Task: estimate the r2SCAN on r2SCAN+rVV10 geometries result for a Cl atom (bonded to 2 Al) of intact adsorbed Al2Cl6 on (101)-oriented α-cristobalite SiO2 with a single-silanol surface concentration of 4.9 × 10¹⁴ cm⁻² (coverage 0.61 per nm²) (remark: partly dissociated, with a bond stretched by over 18%; at best metastable, as a reacted form is lower).
Answer: Bader atomic charge q(Cl) in the electronic ground state -0.82 e, atoms-in-molecules (AIM) charge on Cl with the core vacancy present and its charge counted -0.06 e and screening electrons gained by the adsorbate with the core hole (Bader count, which overstates charge transfer) 0.06

Q: What does r2SCAN on r2SCAN+rVV10 geometries give for a Cl atom (bonded to Si, and to Cu of the surface) of intact adsorbed SiMe3Cl on bare Cu(111) (coverage 1.14 per nm²) (remark: the hole is probably overscreened in this small cell)?
A: The atoms-in-molecules (AIM) charge on Cl with the core vacancy present and its charge counted is -0.09 e and the screening electrons gained by the adsorbate with the core hole (Bader count, which overstates charge transfer) is 0.29.

Task: estimate the r2SCAN on r2SCAN+rVV10 geometries result for a Cl atom (bonded to Al and 2 Ni of the surface) of reacted SiMeCl3 (split into CH3Cl2Si (on Ni) and Cl (on Al and Ni)) on clean NiAl(110) surface (coverage 1.08 per nm²) (remark: other products may be lower).
Answer: Bader atomic charge q(Cl) in the electronic ground state -0.72 e, atoms-in-molecules (AIM) charge on Cl with the core vacancy present and its charge counted -0.13 e and screening electrons gained by the adsorbate with the core hole (Bader count, which overstates charge transfer) 0.48

Q: What does r2SCAN on r2SCAN+rVV10 geometries give for a Cl atom (in Cl2Sn; bonded to Sn, and to Ni of the surface) of reacted SnCl4 (split into Cl2Sn (on Ni and Si) and 2 × Cl (on Si)) on clean (010) face of orthorhombic NiSi (Pnma, shortest axis b) (coverage 0.89 per nm²) (remark: the thin slab distorts; the surface is metastable, as it has a lower form; other products may be lower)?
A: The Bader atomic charge q(Cl) in the electronic ground state is -0.60 e, the atoms-in-molecules (AIM) charge on Cl with the core vacancy present and its charge counted is -0.01 e and the screening electrons gained by the adsorbate with the core hole (Bader count, which overstates charge transfer) is 0.57.

Q: What does r2SCAN on r2SCAN+rVV10 geometries give for a Cl atom (bonded to Mo, and to Ir of the surface; Cl-Mo 2.42 Å, Cl-surface Ir 2.44 Å) of intact adsorbed MoO2Cl2 on clean (111) surface of iridium (coverage 0.98 per nm²) (remark: partly dissociated, with a bond stretched by over 18%; at best metastable, as a reacted form is lower)?
A: The Bader atomic charge q(Cl) in the electronic ground state is -0.44 e, the atoms-in-molecules (AIM) charge on Cl with the core vacancy present and its charge counted is 0.01 e and the screening electrons gained by the adsorbate with the core hole (Bader count, which overstates charge transfer) is 0.68.

Q: What does r2SCAN on r2SCAN+rVV10 geometries give for a Cl atom (bonded to In, and to Ru of the surface; one of 2 alike) of intact adsorbed InCl3 on 0.25 ML O(hcp)/Ru(0001)-(2×2) (coverage 0.99 per nm²) (remark: partly dissociated, with a bond stretched by over 18%; at best metastable, as a reacted form is lower)?
A: The Bader atomic charge q(Cl) in the electronic ground state is -0.52 e, the atoms-in-molecules (AIM) charge on Cl with the core vacancy present and its charge counted is 0.00 e and the screening electrons gained by the adsorbate with the core hole (Bader count, which overstates charge transfer) is 0.60.

Q: What does r2SCAN on r2SCAN+rVV10 geometries give for a Cl atom (bonded to Si; one of 3 alike) of intact adsorbed SiCl4 on pristine α-Al2O3(0001) (coverage 0.73 per nm²) (remark: at best metastable, as a reacted form is lower)?
A: The Bader atomic charge q(Cl) in the electronic ground state is -0.71 e, the atoms-in-molecules (AIM) charge on Cl with the core vacancy present and its charge counted is 0.03 e, the screening electrons gained by the adsorbate with the core hole (Bader count, which overstates charge transfer) is 0.07 and the initial-state ΔBE(Cl 2p3/2) range across like atoms (max − min) is 0.09 eV.

Task: estimate the r2SCAN on r2SCAN+rVV10 geometries result for a Cl atom (in Cl2HOZr; bonded to Zr; accepting an H bond from O; one of 2 alike) of the adsorbed product of the step O-ZrCl3* + H2O → O-ZrCl2(OH)* + HCl (earlier: ZrCl4 binds at O-H and loses Cl as HCl) on amorphous InGaZnO4 bearing 6.9 OH groups per square nanometer (coverage 0.86 per nm²) (remark: one small patch, and a learned potential made the glass; the surface is metastable, as it has a lower form; the product may have lower forms).
Answer: Bader atomic charge q(Cl) in the electronic ground state -0.70 e, atoms-in-molecules (AIM) charge on Cl with the core vacancy present and its charge counted 0.04 e, screening electrons gained by the adsorbate with the core hole (Bader count, which overstates charge transfer) 0.20 and initial-state ΔBE(Cl 2p3/2) range across like atoms (max − min) 0.09 eV

Task: estimate the r2SCAN on r2SCAN+rVV10 geometries result for a Cl atom (bonded to Al, and to Si of the surface; one of 2 alike) of intact adsorbed AlCl3 on pristine CoSi2(111) terminated by a complete Si–Co–Si triple layer (coverage 0.91 per nm²).
Answer: Bader atomic charge q(Cl) in the electronic ground state -0.77 e, atoms-in-molecules (AIM) charge on Cl with the core vacancy present and its charge counted -0.10 e and screening electrons gained by the adsorbate with the core hole (Bader count, which overstates charge transfer) 0.45

Task: estimate the r2SCAN on r2SCAN+rVV10 geometries result for a Cl atom (bonded to Zr) of intact adsorbed ZrCl4 on hydroxylated (-111) surface of monoclinic HfO2 with 2.3 terminal and 2.3 bridging OH groups per nm² (coverage 0.76 per nm²) (remark: at best metastable, as a reacted form is lower; a bond of the surface opens).
Answer: Bader atomic charge q(Cl) in the electronic ground state -0.61 e, atoms-in-molecules (AIM) charge on Cl with the core vacancy present and its charge counted 0.08 e and screening electrons gained by the adsorbate with the core hole (Bader count, which overstates charge transfer) 0.26

Q: What does r2SCAN on r2SCAN+rVV10 geometries give for a Cl atom (bonded to Ti of the surface; one of 2 alike) of the adsorbed product of the step MoO2Cl* → MoO2* + Cl* (earlier: MoO2Cl2 dissociates at its bond to Cl) on clean TiN(100) surface (coverage 0.86 per nm²) (remark: the product may have lower forms)?
A: The Bader atomic charge q(Cl) in the electronic ground state is -0.65 e, the atoms-in-molecules (AIM) charge on Cl with the core vacancy present and its charge counted is 0.00 e, the screening electrons gained by the adsorbate with the core hole (Bader count, which overstates charge transfer) is 0.47 and the initial-state ΔBE(Cl 2p3/2) range across like atoms (max − min) is 0.05 eV.

Task: estimate the r2SCAN on r2SCAN+rVV10 geometries result for a Cl atom (bonded to 3 Rh of the surface) of adsorbed atomic Cl on clean (111) surface of rhodium (coverage 1.01 per nm²).
Answer: Bader atomic charge q(Cl) in the electronic ground state -0.40 e, atoms-in-molecules (AIM) charge on Cl with the core vacancy present and its charge counted -0.01 e and screening electrons gained by the adsorbate with the core hole (Bader count, which overstates charge transfer) 0.61

Task: estimate the r2SCAN on r2SCAN+rVV10 geometries result for a Cl atom (in ClSi; bonded to Si) of reacted SiCl2 (split into ClSi (on Si) and Cl (on Si)) on clean Si(100)-p(2×2) with buckled dimers (coverage 0.85 per nm²) (remark: other products may be lower).
Answer: Bader atomic charge q(Cl) in the electronic ground state -0.75 e, atoms-in-molecules (AIM) charge on Cl with the core vacancy present and its charge counted -0.05 e and screening electrons gained by the adsorbate with the core hole (Bader count, which overstates charge transfer) 0.58

Task: estimate the DFT-r2SCAN result for a Cl-on-O substitution complexed with a N-on-O substitution (Cl_{O}–N_{O}) in monoclinic Ga2O3 (charge 0, on the O site with 3 Ga at 1.84 to 1.94 Å and the O site with 4 Ga at 1.87 to 2.07 Å, atom: Cl with 3 Ga at 2.23 to 2.44 Å and 2 O at 2.82 Å, part of the defect).
Answer: ground-state q_Bader(Cl) -0.65 e

Q: What does r2SCAN on r2SCAN+rVV10 geometries give for a Cl atom (bonded to Ti of the surface) of the adsorbed product of the step HfCl4 → HfCl3* + Cl* on bare anatase-phase TiO2 (101) substrate (coverage 0.86 per nm²) (remark: the product may have lower forms)?
A: The Bader atomic charge q(Cl) in the electronic ground state is -0.51 e, the atoms-in-molecules (AIM) charge on Cl with the core vacancy present and its charge counted is 0.10 e and the screening electrons gained by the adsorbate with the core hole (Bader count, which overstates charge transfer) is 0.33.

Task: estimate the r2SCAN on r2SCAN+rVV10 geometries result for a Cl atom (in Cl3MoO; bonded to Mo, and to 2 Mo of the surface; one of 2 alike) of the adsorbed product of the step MoOCl4 → MoOCl3* + Cl* on clean (110) surface of molybdenum (coverage 0.89 per nm²) (remark: the product may have lower forms).
Answer: Bader atomic charge q(Cl) in the electronic ground state -0.63 e, atoms-in-molecules (AIM) charge on Cl with the core vacancy present and its charge counted -0.09 e and screening electrons gained by the adsorbate with the core hole (Bader count, which overstates charge transfer) 0.60

Task: estimate the r2SCAN on r2SCAN+rVV10 geometries result for a Cl atom (in ClMoO2; bonded to Mo) of the adsorbed product of the step O-H* + MoO2Cl2 → O-MoO2Cl* + HCl on GaAs(110) surface with every topmost Ga capped by one OH and every topmost As by one H (coverage 0.74 per nm²) (remark: the surface is metastable, as it has a lower form; the product may have lower forms).
Answer: Bader atomic charge q(Cl) in the electronic ground state -0.50 e

Task: estimate the r2SCAN on r2SCAN+rVV10 geometries result for a Cl atom (bonded to 2 Zn of the surface) of reacted HfCl4 (split into Cl3Hf (on F, O and Zn) and Cl (on Zn)) on fluorinated wurtzite ZnO(10-10), with 11.9 F per nm² (coverage 0.75 per nm²) (remark: the surface is metastable, as it has a lower form; other products may be lower).
Answer: Bader atomic charge q(Cl) in the electronic ground state -0.56 e, atoms-in-molecules (AIM) charge on Cl with the core vacancy present and its charge counted 0.10 e and screening electrons gained by the adsorbate with the core hole (Bader count, which overstates charge transfer) 0.30

Q: What does r2SCAN on r2SCAN+rVV10 geometries give for a Cl atom (bonded to 3 Co of the surface) of reacted HCl (split into Cl (on Co) and H (on Co)) on clean (0001) surface of cobalt (coverage 1.19 per nm²) (remark: other products may be lower)?
A: The Bader atomic charge q(Cl) in the electronic ground state is -0.54 e, the atoms-in-molecules (AIM) charge on Cl with the core vacancy present and its charge counted is -0.05 e and the screening electrons gained by the adsorbate with the core hole (Bader count, which overstates charge transfer) is 0.50.